Relaxed structures from a DFT study of Ir on Al's site in AlN (P63mc)

They can include metastable forms and reference structures, such as a clean host or a free molecule. Learned potentials proposed many of the starting structures, and made any amorphous part.

A periodic cell (Al79IrN80, charge +2), relaxed in HSE06:
160
Lattice="-12.4285 0 0 6.2142 -5.3817 9.9579 -1.5536 13.4542 0" pbc="T T T"
Al -12.426 1.791 0.003
Al -9.32 1.792 0
Al -3.104 1.788 0.003
Al -10.872 4.48 0.001
Al -7.77 4.482 0.002
Al -9.32 7.173 -0.001
Al -9.321 12.559 0.009
Al -3.105 12.562 0.003
N -10.865 -0.897 1.896
N -7.767 -0.897 1.899
N -4.667 -0.897 1.895
N -1.551 -0.899 1.902
N -9.315 1.791 1.897
N -6.22 1.787 1.896
N -3.106 1.787 1.904
N 0.005 1.787 1.902
N -10.872 4.482 1.903
N -7.767 4.483 1.903
N -4.663 4.466 1.897
N -1.549 4.466 1.896
N -9.32 7.178 1.9
N -6.227 7.182 1.895
N 0.016 7.182 1.895
N -10.871 9.873 1.897
N -7.769 9.873 1.896
N -4.672 9.876 1.895
N -1.539 9.875 1.896
N -3.106 7.174 2.008
Al -4.708 6.249 2.403
Al -1.504 6.249 2.403
Al -3.106 9.024 2.405
Al -10.867 0.896 2.488
Al -7.77 0.894 2.496
Al -4.665 0.895 2.486
Al -1.549 0.896 2.489
Al -9.319 3.581 2.49
Al -6.225 3.573 2.483
Al -3.106 3.573 2.481
Al 0.013 3.573 2.484
Al -10.861 6.272 2.481
Al -7.779 6.273 2.481
Al -9.32 8.972 2.483
Al -6.225 8.977 2.479
Al 0.013 8.977 2.479
Al -10.871 11.664 2.494
Al -7.77 11.665 2.493
Al -4.666 11.676 2.48
Al -1.544 11.676 2.482
N -9.32 -1.792 4.395
N -6.215 -1.791 4.392
N -3.106 -1.785 4.383
N 0.003 -1.785 4.387
N -7.77 0.895 4.396
N -4.664 0.901 4.389
N -1.549 0.899 4.392
N 1.56 0.898 4.392
N -9.32 3.583 4.394
N -6.221 3.582 4.389
N -3.106 3.589 4.389
N 0.009 3.583 4.39
N -4.722 6.242 4.36
N -1.491 6.243 4.362
N -7.77 6.27 4.386
N 1.558 6.27 4.386
N -9.32 8.966 4.386
N -6.214 8.97 4.387
N -3.106 9.041 4.361
N 0.002 8.969 4.387
Ir -3.106 7.175 4.747
Al -7.767 -0.894 4.988
Al -4.668 -0.887 4.981
Al -1.552 -0.889 4.982
Al 1.564 -0.886 4.986
Al -9.319 1.792 4.99
Al -6.222 1.78 4.986
Al -3.107 1.776 4.979
Al 0.01 1.78 4.984
Al -4.672 4.399 5.011
Al -1.54 4.399 5.012
Al -7.775 4.476 4.987
Al 1.564 4.475 4.987
Al -9.32 7.177 4.98
Al -6.29 7.208 5.011
Al 0.078 7.207 5.012
Al -7.781 9.877 4.98
Al -4.727 9.92 5.01
Al -1.485 9.919 5.011
Al 1.57 9.876 4.981
N -3.106 7.175 6.774
N -6.212 -3.59 6.876
N -3.112 -3.585 6.879
N 0.008 -3.586 6.88
N 3.109 -3.59 6.877
N -7.766 -0.896 6.89
N -4.658 -0.898 6.878
N -1.553 -0.9 6.878
N 1.555 -0.896 6.889
N -6.215 1.791 6.889
N -3.106 1.794 6.877
N 0.005 1.791 6.888
N 3.109 1.793 6.899
N -7.768 4.484 6.889
N -4.659 4.477 6.881
N -1.552 4.477 6.881
N 1.557 4.484 6.889
N -9.319 7.176 6.876
N -6.218 7.179 6.88
N 0.007 7.178 6.881
Al -6.211 -1.795 7.47
Al -3.108 -1.782 7.478
Al 0 -1.783 7.477
Al 3.11 -1.796 7.471
Al -7.767 0.894 7.481
Al -4.658 0.893 7.47
Al -1.554 0.894 7.468
Al 1.557 0.895 7.481
Al -6.221 3.58 7.477
Al -3.106 3.576 7.483
Al 0.01 3.58 7.477
Al 3.109 3.584 7.481
Al -7.776 6.276 7.478
Al -4.686 6.263 7.457
Al -1.526 6.263 7.457
Al 1.566 6.276 7.478
Al -6.222 8.976 7.484
Al -3.106 9.001 7.457
Al 0.011 8.975 7.484
Al 3.109 8.971 7.472
N -1.553 -4.498 9.342
N -4.648 6.285 9.343
N -1.564 6.286 9.343
N -4.658 -4.485 9.37
N 1.554 -4.484 9.371
N 4.663 -4.485 9.37
N -6.209 -1.798 9.369
N -3.104 -1.798 9.371
N -0.004 -1.799 9.37
N 3.108 -1.8 9.371
N -4.656 0.893 9.369
N -1.555 0.894 9.368
N 1.557 0.897 9.402
N 4.66 0.898 9.402
N -6.208 3.592 9.371
N -3.106 3.587 9.372
N -0.004 3.592 9.371
N 3.108 3.585 9.401
N -7.764 6.283 9.37
N 1.553 6.283 9.37
Al 1.553 -0.916 9.948
Al 4.665 -0.916 9.947
Al -6.197 1.798 9.947
Al -0.015 1.798 9.947
Al 1.543 4.495 9.949
Al -0.002 -3.594 9.956
Al 3.109 1.792 9.956
Al -4.653 4.49 9.956
Al -1.559 4.489 9.955
Al 4.674 4.495 9.95
Al -6.208 7.18 9.956
Al -0.003 7.179 9.955

A periodic cell (Al79IrN80, charge +1, net moment 1 μB), relaxed in HSE06:
160
Lattice="-12.4285 0 0 6.2142 -5.3817 9.9579 -1.5536 13.4542 0" pbc="T T T"
Al -12.48 1.864 0.026
Al -9.27 1.863 0.025
Al -10.874 4.492 0
Al -7.751 4.502 0.008
Al -4.662 4.482 0.007
Al -1.569 4.499 0.003
Al -12.431 7.152 0.001
Al -9.31 7.159 0.006
Al -6.21 7.176 0.009
Al -3.119 7.161 0.008
Al -10.871 9.786 0.023
Al -1.557 9.789 0.023
Al -7.764 9.855 0.006
Al -4.662 9.858 0.006
Al -9.286 12.562 0.015
Al -6.214 12.555 0
Al -3.141 12.566 0.016
N -10.874 -0.876 1.818
N -7.765 -0.896 1.897
N -4.66 -0.898 1.897
N -1.554 -0.895 1.897
N -9.311 1.807 1.904
N -6.213 1.79 1.896
N -3.107 1.791 1.896
N -0.009 1.808 1.905
N -10.875 4.484 1.9
N -7.762 4.491 1.912
N -4.66 4.485 1.911
N -1.557 4.486 1.902
N -9.315 7.168 1.911
N -6.212 7.176 1.916
N -3.112 7.17 1.912
N -0.001 7.168 1.902
N -10.876 9.851 1.906
N -7.765 9.863 1.909
N -4.661 9.864 1.909
N -1.551 9.852 1.905
Al -10.875 0.927 2.47
Al -7.763 0.899 2.494
Al -4.66 0.896 2.489
Al -1.557 0.901 2.495
Al -9.32 3.601 2.498
Al -6.212 3.583 2.49
Al -3.106 3.585 2.491
Al -0.003 3.602 2.5
Al -10.874 6.276 2.492
Al -7.761 6.281 2.508
Al -4.664 6.276 2.507
Al -1.555 6.276 2.495
Al -9.317 8.962 2.496
Al -6.213 8.967 2.503
Al -3.111 8.963 2.497
Al 0 8.956 2.502
Al -10.866 11.65 2.461
Al -7.763 11.659 2.491
Al -4.664 11.66 2.491
Al -1.561 11.651 2.461
N -9.333 -1.79 4.36
N -6.216 -1.789 4.386
N -3.104 -1.789 4.386
N 0.011 -1.789 4.361
N -7.769 0.897 4.387
N -4.659 0.896 4.388
N -1.552 0.898 4.387
N 1.553 0.89 4.366
N -9.324 3.588 4.392
N -6.214 3.58 4.388
N -3.104 3.583 4.389
N 0.001 3.589 4.394
N -7.759 6.282 4.426
N -4.668 6.281 4.425
N -1.554 6.275 4.394
N 1.554 6.277 4.392
N -9.324 8.97 4.392
N -6.214 8.967 4.42
N -3.104 8.97 4.393
N 0 8.965 4.395
Al -7.775 -0.895 4.969
Al -4.66 -0.895 4.978
Al -1.546 -0.894 4.97
Al 1.553 -0.895 4.978
Al -9.324 1.79 4.973
Al -6.213 1.786 4.979
Al -3.106 1.789 4.979
Al 0.002 1.793 4.975
Al -7.767 4.469 4.974
Al -4.66 4.467 4.972
Al -1.554 4.48 4.983
Al 1.553 4.484 4.984
Al -9.33 7.178 4.979
Al -6.213 7.181 5.006
Al -3.098 7.178 4.979
Al 0 7.172 4.981
Al -7.779 9.877 4.971
Al -4.649 9.877 4.972
Al -1.549 9.871 4.973
Al 1.549 9.87 4.972
N -6.23 -3.571 6.868
N -3.09 -3.571 6.869
N 0.001 -3.585 6.876
N 3.106 -3.585 6.874
N -7.779 -0.896 6.868
N -4.659 -0.9 6.879
N -1.542 -0.895 6.869
N 1.553 -0.899 6.874
N -6.215 1.781 6.878
N -3.103 1.784 6.878
N 0.005 1.792 6.875
N 3.101 1.786 6.872
N -7.767 4.461 6.87
N -4.66 4.459 6.869
N -1.554 4.48 6.884
N 1.555 4.483 6.884
N -9.328 7.177 6.88
N -3.099 7.175 6.881
N 0 7.174 6.881
N -6.213 7.189 7.015
Al -7.808 6.239 7.431
Al -4.62 6.237 7.431
Al -6.214 9.051 7.426
Al -6.224 -1.776 7.462
Al -3.095 -1.775 7.464
Al 0.003 -1.793 7.47
Al 3.103 -1.793 7.468
Al -7.775 0.894 7.464
Al -4.658 0.894 7.469
Al -1.545 0.896 7.466
Al 1.551 0.893 7.471
Al -6.214 3.568 7.465
Al -3.1 3.571 7.47
Al 0.002 3.583 7.471
Al 3.1 3.572 7.468
Al -1.545 6.272 7.466
Al 1.547 6.274 7.467
Al -3.103 8.973 7.462
Al 0 8.97 7.461
Al 3.103 8.974 7.462
N -4.662 -4.272 9.339
N -7.841 6.176 9.344
N -4.586 6.172 9.344
N -1.562 -4.488 9.368
N 1.553 -4.49 9.364
N 4.668 -4.485 9.367
N -6.23 -1.757 9.363
N -3.089 -1.758 9.366
N 0.001 -1.797 9.372
N 3.103 -1.796 9.37
N -4.656 0.898 9.37
N -1.541 0.901 9.369
N 1.548 0.889 9.372
N 4.65 0.9 9.367
N -6.214 3.562 9.366
N -3.096 3.566 9.372
N 0.002 3.585 9.373
N 3.096 3.568 9.371
N -1.55 6.269 9.368
N 1.552 6.271 9.368
Ir -6.213 7.248 9.72
Al 0.007 -3.589 9.956
Al 3.099 -3.587 9.956

A periodic cell (Al79IrN80, net moment 2 μB), relaxed in HSE06:
160
Lattice="-12.4285 0 0 6.2142 -5.3817 9.9579 -1.5536 13.4542 0" pbc="T T T"
Al -12.461 1.837 0.013
Al -9.288 1.835 0.013
Al -6.208 1.798 0.001
Al -3.113 1.801 0.001
Al -7.753 4.498 0.01
Al -4.663 4.484 0.008
Al -1.566 4.499 0.004
Al -12.43 7.165 0
Al -9.309 7.156 0.009
Al -6.211 7.177 0.008
Al -3.121 7.161 0.01
Al -10.856 9.815 0.014
Al -1.573 9.817 0.013
Al -7.764 9.863 0.004
Al -4.663 9.866 0.004
Al -9.278 12.565 0.014
Al -6.214 12.562 0.007
Al -3.15 12.566 0.014
N -10.874 -0.896 1.87
N -7.756 -0.893 1.907
N -4.66 -0.893 1.907
N -1.564 -0.892 1.907
N -9.31 1.804 1.906
N -6.211 1.795 1.902
N -3.109 1.797 1.902
N -0.01 1.804 1.906
N -10.875 4.483 1.901
N -7.761 4.491 1.914
N -4.661 4.487 1.912
N -1.557 4.487 1.905
N -9.314 7.166 1.913
N -6.212 7.175 1.914
N -3.114 7.168 1.914
N -0.001 7.171 1.902
N -10.871 9.851 1.907
N -7.763 9.864 1.911
N -4.664 9.865 1.91
N -1.556 9.852 1.906
Al -10.875 0.91 2.461
Al -7.764 0.899 2.495
Al -4.66 0.899 2.495
Al -1.556 0.9 2.494
Al -9.32 3.595 2.494
Al -6.212 3.585 2.495
Al -3.106 3.588 2.494
Al -0.002 3.595 2.495
Al -10.875 6.275 2.49
Al -7.76 6.28 2.511
Al -4.666 6.278 2.51
Al -1.554 6.277 2.494
Al -9.317 8.963 2.493
Al -6.213 8.965 2.505
Al -3.111 8.965 2.494
Al 0 8.964 2.494
Al -10.865 11.654 2.461
Al -7.762 11.66 2.495
Al -4.665 11.661 2.495
Al -1.562 11.654 2.461
N -9.326 -1.791 4.369
N -6.213 -1.792 4.392
N -3.107 -1.792 4.392
N 0.005 -1.791 4.369
N -7.767 0.899 4.392
N -4.66 0.897 4.395
N -1.553 0.899 4.391
N 1.553 0.893 4.369
N -9.324 3.589 4.391
N -6.213 3.583 4.392
N -3.104 3.586 4.393
N 0 3.59 4.395
N -7.758 6.283 4.424
N -4.669 6.282 4.424
N -1.553 6.277 4.392
N 1.552 6.277 4.389
N -9.323 8.971 4.39
N -6.214 8.961 4.42
N -3.106 8.971 4.39
N 0 8.968 4.391
Al -7.772 -0.896 4.972
Al -4.66 -0.896 4.984
Al -1.548 -0.896 4.972
Al 1.553 -0.896 4.972
Al -9.325 1.791 4.972
Al -6.214 1.79 4.985
Al -3.105 1.792 4.983
Al 0.003 1.793 4.974
Al -7.768 4.474 4.981
Al -4.659 4.473 4.982
Al -1.553 4.484 4.986
Al 1.553 4.486 4.985
Al -9.33 7.179 4.979
Al -6.214 7.176 5.029
Al -3.099 7.179 4.98
Al 0 7.175 4.98
Al -7.775 9.872 4.979
Al -4.653 9.872 4.979
Al -1.551 9.871 4.973
Al 1.551 9.871 4.972
N -6.228 -3.576 6.87
N -3.092 -3.576 6.871
N 0.003 -3.583 6.875
N 3.105 -3.582 6.874
N -7.775 -0.894 6.873
N -4.659 -0.9 6.885
N -1.545 -0.895 6.873
N 1.553 -0.897 6.873
N -6.214 1.787 6.884
N -3.103 1.786 6.882
N 0.004 1.794 6.876
N 3.101 1.788 6.873
N -7.77 4.464 6.872
N -4.657 4.464 6.873
N -1.554 4.484 6.887
N 1.554 4.486 6.885
N -9.336 7.183 6.87
N -3.092 7.182 6.871
N 0 7.178 6.877
N -6.213 7.176 7.017
Al -6.223 -1.783 7.471
Al -3.097 -1.783 7.473
Al 0.003 -1.792 7.469
Al 3.104 -1.791 7.468
Al -7.774 0.897 7.467
Al -4.658 0.895 7.474
Al -1.546 0.896 7.469
Al 1.551 0.894 7.47
Al -6.214 3.58 7.472
Al -3.101 3.575 7.479
Al 0.002 3.586 7.474
Al 3.101 3.575 7.475
Al -7.822 6.246 7.467
Al -4.606 6.245 7.468
Al -1.545 6.279 7.476
Al 1.546 6.28 7.476
Al -6.214 9.035 7.467
Al -3.102 8.973 7.467
Al 0 8.972 7.465
Al 3.102 8.974 7.467
N -4.661 -4.251 9.337
N -4.467 6.161 9.337
N 4.467 6.162 9.336
N -1.545 -4.48 9.368
N 1.554 -4.481 9.368
N 4.652 -4.478 9.368
N -6.235 -1.759 9.368
N -3.084 -1.759 9.372
N 0.004 -1.793 9.372
N 3.102 -1.789 9.37
N -4.658 0.896 9.374
N -1.539 0.897 9.371
N 1.547 0.888 9.372
N 4.651 0.903 9.37
N -6.215 3.577 9.37
N -3.086 3.552 9.377
N 0.002 3.584 9.374
N 3.085 3.554 9.374
N -1.526 6.277 9.373
N 1.527 6.279 9.373
Ir -6.213 7.182 9.764
Al -4.66 -0.898 9.957

A periodic cell (Al79IrN80, charge -1, net moment 3 μB), relaxed in HSE06:
160
Lattice="-12.4285 0 0 6.2142 -5.3817 9.9579 -1.5536 13.4542 0" pbc="T T T"
Al -12.43 1.802 0.007
Al -9.32 1.801 0.006
Al -10.876 4.477 -0.001
Al -1.56 4.49 -0.001
Al -12.428 7.175 0
Al -9.318 7.165 0.001
Al -10.87 9.859 0.002
Al -1.557 9.86 0.003
Al -9.319 12.555 0.005
Al -6.214 12.56 0.005
Al -3.109 12.556 0.005
Ir -12.427 12.561 0.128
N -7.764 -0.9 1.911
N -4.66 -0.895 1.906
N -1.557 -0.899 1.912
N -9.321 1.8 1.912
N -6.216 1.789 1.9
N -3.105 1.792 1.903
N -0.001 1.802 1.915
N -10.876 4.485 1.903
N -7.763 4.485 1.9
N -4.66 4.48 1.896
N -1.556 4.487 1.902
N -9.32 7.169 1.901
N -6.212 7.175 1.896
N -3.109 7.17 1.899
N 0 7.178 1.902
N -10.871 9.862 1.908
N -7.767 9.867 1.9
N -4.661 9.868 1.9
N -1.557 9.862 1.909
N -10.875 -0.897 2.232
Al -10.875 0.917 2.533
Al -7.774 0.892 2.495
Al -4.66 0.897 2.49
Al -1.547 0.894 2.496
Al -9.32 3.591 2.489
Al -6.214 3.582 2.483
Al -3.105 3.586 2.487
Al -0.002 3.592 2.494
Al -10.877 6.278 2.488
Al -7.765 6.278 2.485
Al -4.661 6.275 2.484
Al -1.553 6.28 2.487
Al -9.321 8.967 2.485
Al -6.213 8.971 2.482
Al -3.108 8.967 2.484
Al 0 8.977 2.494
Al -10.858 11.649 2.531
Al -1.57 11.65 2.532
Al -7.766 11.662 2.49
Al -4.662 11.663 2.491
N -9.292 -1.812 4.438
N -6.209 -1.791 4.39
N -3.112 -1.79 4.39
N -0.03 -1.811 4.438
N -7.769 0.897 4.398
N -4.66 0.897 4.393
N -1.553 0.898 4.4
N 1.553 0.932 4.44
N -9.321 3.594 4.389
N -6.213 3.582 4.378
N -3.104 3.586 4.386
N -0.004 3.597 4.397
N -7.766 6.277 4.381
N -4.661 6.274 4.38
N -1.552 6.279 4.385
N 1.551 6.278 4.386
N -9.321 8.965 4.381
N -6.214 8.971 4.38
N -3.108 8.965 4.38
N 0 8.969 4.397
Al 1.554 -0.898 4.942
Al -7.758 -0.898 4.996
Al -4.661 -0.899 4.984
Al -1.563 -0.897 4.997
Al -9.317 1.804 4.996
Al -6.214 1.793 4.981
Al -3.107 1.794 4.982
Al -0.005 1.805 4.997
Al -7.764 4.482 4.969
Al -4.662 4.479 4.968
Al -1.557 4.489 4.983
Al 1.555 4.487 4.983
Al -9.322 7.175 4.969
Al -6.213 7.176 4.97
Al -3.107 7.176 4.968
Al 0 7.175 4.981
Al -7.771 9.867 4.969
Al -4.657 9.868 4.969
Al -1.559 9.856 4.994
Al 1.559 9.856 4.995
N -6.226 -3.584 6.856
N -3.095 -3.583 6.857
N 0.001 -3.596 6.891
N 3.106 -3.596 6.892
N -7.762 -0.893 6.892
N -4.66 -0.901 6.885
N -1.558 -0.893 6.893
N 1.554 -0.897 6.869
N -6.212 1.79 6.88
N -3.108 1.792 6.882
N -0.006 1.801 6.895
N 3.113 1.797 6.892
N -7.764 4.472 6.856
N -4.662 4.47 6.854
N -1.557 4.487 6.884
N 1.556 4.487 6.884
N -9.329 7.181 6.856
N -6.213 7.176 6.863
N -3.099 7.181 6.855
N 0 7.173 6.879
Al -7.775 6.273 7.449
Al -4.652 6.272 7.448
Al -6.214 8.981 7.45
Al -6.214 -1.801 7.479
Al -3.107 -1.801 7.479
Al 0.003 -1.794 7.459
Al 3.105 -1.794 7.459
Al -7.765 0.899 7.476
Al -4.66 0.893 7.472
Al -1.556 0.899 7.477
Al 1.554 0.894 7.459
Al -6.213 3.589 7.465
Al -3.113 3.589 7.475
Al -0.001 3.595 7.476
Al 3.114 3.592 7.478
Al -1.558 6.284 7.475
Al 1.558 6.284 7.475
Al -3.112 8.965 7.469
Al 0 8.964 7.476
Al 3.112 8.965 7.47
N -4.661 -4.291 9.289
N -4.498 6.181 9.288
N 4.499 6.183 9.289
N -1.551 -4.482 9.369
N 1.554 -4.482 9.375
N 4.657 -4.481 9.37
N -6.231 -1.774 9.376
N -3.091 -1.774 9.376
N 0.003 -1.796 9.366
N 3.104 -1.792 9.367
N -4.661 0.893 9.372
N -1.547 0.898 9.374
N 1.55 0.89 9.365
N 4.658 0.9 9.375
N -6.214 3.579 9.365
N -3.097 3.561 9.373
N 0.001 3.592 9.374
N 3.096 3.566 9.375
N -1.535 6.284 9.373
N 1.535 6.286 9.373
Al -0.002 -3.59 9.955
Al 3.109 -3.587 9.956
Al -1.545 -0.893 9.956
Al 1.552 -0.901 9.952
Al 0.003 1.798 9.952
Al 3.1 1.787 9.955
Al -1.559 4.49 9.954
Al 1.558 4.493 9.955

A periodic cell (Al79IrN80, charge -2, net moment 2 μB), relaxed in HSE06:
160
Lattice="-12.4285 0 0 6.2142 -5.3817 9.9579 -1.5536 13.4542 0" pbc="T T T"
Al -12.413 1.695 0.046
Al -6.19 12.566 0.003
Al -3.002 12.598 0.041
Ir -12.701 12.738 0.196
N -7.758 -0.897 1.904
N -4.666 -0.888 1.906
N -9.327 1.801 1.904
N -6.221 1.792 1.897
N -3.116 1.802 1.903
N -10.878 4.489 1.902
N -7.764 4.485 1.894
N -4.663 4.485 1.889
N -1.565 4.5 1.903
N -9.318 7.165 1.896
N -6.211 7.177 1.886
N -3.11 7.175 1.891
N 0 7.18 1.898
N -10.867 9.855 1.901
N -7.766 9.868 1.893
N -4.661 9.872 1.897
N -1.557 9.868 1.898
N -1.591 -0.888 1.953
N -0.028 1.836 1.959
N -10.852 -0.912 2.266
Al -10.901 0.907 2.502
Al -7.782 0.89 2.486
Al -4.665 0.9 2.489
Al -1.56 0.904 2.51
Al -9.326 3.589 2.482
Al -6.215 3.583 2.476
Al -3.108 3.592 2.486
Al -0.011 3.611 2.502
Al -10.876 6.281 2.482
Al -7.763 6.277 2.476
Al -4.66 6.279 2.475
Al -1.556 6.288 2.484
Al -9.32 8.965 2.471
Al -6.212 8.973 2.472
Al -3.106 8.975 2.474
Al 0 8.984 2.485
Al -10.845 11.643 2.513
Al -7.767 11.666 2.48
Al -4.676 11.667 2.494
Al -1.574 11.676 2.505
N -9.284 -1.814 4.429
N -6.21 -1.79 4.381
N -3.123 -1.79 4.394
N -0.038 -1.812 4.429
N -7.77 0.898 4.394
N -4.663 0.898 4.394
N -1.561 0.907 4.414
N 1.549 0.942 4.43
N -9.323 3.596 4.382
N -6.211 3.582 4.369
N -3.105 3.591 4.385
N -0.005 3.615 4.408
N -7.763 6.276 4.371
N -4.657 6.275 4.367
N -1.552 6.285 4.383
N 1.553 6.283 4.379
N -9.319 8.965 4.367
N -6.212 8.97 4.369
N -3.107 8.966 4.368
N -0.001 8.97 4.389
Al 1.552 -0.895 4.906
Al -7.757 -0.9 4.993
Al -4.667 -0.9 4.987
Al -1.567 -0.897 4.987
Al -9.322 1.804 4.986
Al -6.217 1.793 4.978
Al -3.113 1.8 4.988
Al -0.005 1.814 4.988
Al -7.763 4.48 4.957
Al -4.663 4.484 4.968
Al -1.56 4.498 4.988
Al 1.558 4.497 4.987
Al -9.319 7.179 4.961
Al -6.208 7.175 4.962
Al -3.108 7.18 4.968
Al 0.003 7.178 4.983
Al -7.772 9.867 4.958
Al -4.654 9.869 4.958
Al -1.56 9.861 4.984
Al 1.561 9.858 4.984
N -6.224 -3.589 6.839
N -3.083 -3.579 6.837
N -7.76 4.462 6.836
N -4.665 4.47 6.847
N -9.319 7.186 6.841
N -6.204 7.173 6.844
N -3.095 7.186 6.848
N 0.005 -3.595 6.883
N 3.105 -3.593 6.877
N -7.757 -0.898 6.891
N -4.665 -0.906 6.889
N -1.558 -0.889 6.887
N 1.554 -0.894 6.851
N -6.211 1.787 6.876
N -3.113 1.795 6.885
N -0.005 1.809 6.89
N 3.116 1.797 6.885
N -1.559 4.492 6.887
N 1.564 4.496 6.887
N 0.009 7.173 6.88
Al 0.005 -1.792 7.446
Al 3.103 -1.793 7.45
Al 1.554 0.895 7.446
Al -7.764 6.268 7.429
Al -6.203 8.979 7.424
Al -6.214 -1.82 7.5
Al -3.105 -1.803 7.474
Al -7.763 0.893 7.473
Al -4.662 0.888 7.474
Al -1.555 0.903 7.469
Al -6.21 3.589 7.462
Al -3.118 3.597 7.482
Al 0.004 3.605 7.475
Al 3.119 3.593 7.474
Al -4.65 6.274 7.486
Al -1.558 6.291 7.483
Al 1.578 6.297 7.497
Al -3.109 8.965 7.464
Al 0.004 8.966 7.472
Al 3.112 8.969 7.465
N -4.623 -4.238 9.236
N -7.94 6.13 9.243
N 4.625 -4.458 9.347
N -4.465 6.163 9.285
N -1.539 -4.481 9.363
N 1.553 -4.475 9.371
N -6.234 -1.807 9.393
N -3.082 -1.767 9.371
N 0.005 -1.794 9.357
N 3.099 -1.785 9.359
N -4.66 0.879 9.372
N -1.54 0.899 9.368
N 1.55 0.892 9.355
N 4.661 0.892 9.371
N -3.089 3.548 9.375
N -6.205 3.566 9.36
N 0.011 3.602 9.371
N 3.099 3.557 9.369
N -1.512 6.293 9.376
N 1.572 6.31 9.39
Al 0 -3.591 9.949
Al -1.541 -0.891 9.948
Al 1.552 -0.897 9.943
Al 0.007 1.807 9.942
Al 3.103 1.783 9.947
Al -4.651 4.498 9.947
Al -1.557 4.497 9.945
Al 1.574 4.514 9.949
Al 4.667 4.464 9.95
Al -3.117 7.161 9.948
Al -3.088 -3.578 9.953
Al 3.105 -3.58 9.951
Al -4.671 -0.927 9.954
Al 4.662 -0.907 9.955
Al -6.209 1.787 9.954
Al -3.103 1.776 9.953

A periodic cell (Al79IrN80, charge -3, net moment 1 μB), relaxed in HSE06:
160
Lattice="-12.4285 0 0 6.2142 -5.3817 9.9579 -1.5536 13.4542 0" pbc="T T T"
Al -9.359 1.731 0.005
Al -10.885 4.447 0.001
Al -12.427 7.179 0
Al -10.877 9.896 0.004
Al -1.517 9.924 0
Al -9.352 12.543 0.006
Al -6.189 12.563 0.007
Al -12.397 1.676 0.064
Al -2.985 12.589 0.057
Ir -12.618 12.685 0.509
N -7.739 -0.902 1.918
N -4.668 -0.89 1.909
N -9.319 1.818 1.916
N -6.224 1.789 1.896
N -3.124 1.806 1.902
N -10.881 4.494 1.907
N -7.762 4.483 1.887
N -4.666 4.482 1.879
N -1.572 4.51 1.9
N -9.316 7.157 1.894
N -6.212 7.173 1.878
N -3.117 7.174 1.884
N -0.002 7.183 1.902
N -10.855 9.835 1.914
N -7.765 9.864 1.896
N -4.666 9.869 1.898
N -1.568 9.851 1.909
N -1.624 -0.884 1.965
N -0.052 1.864 1.974
Al -10.911 0.906 2.469
Al -7.79 0.889 2.491
Al -4.669 0.898 2.488
Al -1.567 0.906 2.513
Al -9.325 3.593 2.483
Al -6.217 3.579 2.47
Al -3.11 3.593 2.481
Al -0.019 3.625 2.51
Al -10.879 6.282 2.484
Al -7.761 6.27 2.468
Al -4.661 6.274 2.465
Al -1.561 6.294 2.481
Al -9.313 8.952 2.476
Al -6.212 8.968 2.468
Al -3.11 8.971 2.474
Al -0.003 8.99 2.492
Al -10.805 11.616 2.537
Al -7.759 11.663 2.489
Al -4.686 11.662 2.505
Al -1.575 11.682 2.471
N -10.802 -0.941 2.557
N -6.196 -1.794 4.387
N -3.132 -1.796 4.402
N -0.075 -1.832 4.432
N -7.769 0.895 4.401
N -4.665 0.897 4.397
N -1.568 0.907 4.42
N 1.545 0.983 4.434
N -9.32 3.607 4.385
N -6.211 3.58 4.365
N -3.107 3.592 4.383
N -0.011 3.627 4.417
N -7.761 6.272 4.361
N -4.657 6.269 4.356
N -1.555 6.287 4.382
N 1.551 6.283 4.38
N -9.311 8.949 4.367
N -6.213 8.965 4.362
N -3.116 8.955 4.369
N 0.001 8.968 4.398
N -9.224 -1.852 4.471
Al 1.561 -0.902 4.745
Al -7.74 -0.904 5.011
Al -4.664 -0.902 4.997
Al -1.573 -0.903 4.99
Al -9.325 1.81 4.985
Al -6.219 1.794 4.98
Al -3.116 1.801 4.991
Al -0.008 1.818 4.987
Al -7.761 4.482 4.96
Al -4.666 4.483 4.967
Al -1.565 4.502 4.993
Al 1.558 4.497 4.99
Al -9.315 7.171 4.96
Al -6.206 7.171 4.952
Al -3.113 7.176 4.969
Al 0 7.177 4.987
Al 1.573 9.839 5.003
Al -7.771 9.862 4.958
Al -4.658 9.863 4.963
Al -1.568 9.858 4.984
N -6.231 -3.592 6.832
N -3.091 -3.589 6.84
N 1.556 -0.897 6.809
N -7.756 4.47 6.837
N -4.666 4.471 6.843
N -9.322 7.185 6.833
N -6.2 7.168 6.819
N -3.099 7.182 6.846
N 0 -3.605 6.886
N 3.107 -3.609 6.895
N -7.745 -0.895 6.906
N -4.665 -0.908 6.897
N -1.569 -0.893 6.893
N -6.21 1.791 6.88
N -3.117 1.797 6.889
N -0.012 1.811 6.893
N 3.121 1.805 6.889
N -1.563 4.493 6.892
N 1.564 4.496 6.891
N 0.006 7.166 6.885
Al 0.015 -1.79 7.419
Al 3.095 -1.791 7.423
Al 1.555 0.882 7.417
Al -7.754 6.285 7.433
Al -6.217 8.957 7.429
Al -6.211 -1.83 7.509
Al -3.11 -1.818 7.485
Al -7.762 0.897 7.477
Al -4.665 0.887 7.48
Al -1.559 0.898 7.468
Al -6.211 3.596 7.468
Al -3.124 3.599 7.49
Al 0.003 3.604 7.476
Al 3.127 3.602 7.482
Al -4.661 6.278 7.488
Al -1.565 6.291 7.492
Al 1.583 6.297 7.501
Al -3.116 8.96 7.47
Al -0.001 8.961 7.478
Al 3.118 8.96 7.479
N -4.665 -4.326 9.221
N -7.893 6.204 9.227
N 0.005 -1.797 9.344
N 3.1 -1.788 9.348
N 1.554 0.894 9.341
N -4.464 6.161 9.276
N -1.549 -4.489 9.366
N 1.551 -4.478 9.376
N 4.639 -4.47 9.366
N -6.231 -1.817 9.4
N -3.096 -1.8 9.38
N -4.664 0.877 9.377
N -1.546 0.889 9.367
N 4.663 0.895 9.374
N -3.093 3.547 9.381
N -6.205 3.575 9.363
N 0.011 3.601 9.373
N 3.118 3.581 9.376
N -1.516 6.294 9.383
N 1.576 6.309 9.392
Al -0.011 -3.594 9.946
Al 3.11 -3.584 9.948
Al -1.551 -0.912 9.939
Al 1.552 -0.899 9.928
Al 4.662 -0.91 9.95
Al 0.007 1.799 9.931
Al 3.107 1.798 9.939
Al -1.561 4.498 9.947
Al 1.58 4.515 9.95
Al -3.105 1.774 9.953
